DFT results

SnZnSSe in P3m1, #156, sheet, 1-layer; r2SCAN+rVV10 (remark: doubtful); CBM effective mass 0.58 m0
MgHg2SeTe2 in Cm; DFT-r2SCAN; CBM effective mass 0.05 m0
Ra2SrCd6As6 in P-31m; TASK; CBM effective mass 0.15 m0
digallium pentatelluride in Cmc21, #36; HISS (remark: doubtful); CBM effective mass 0.31 m0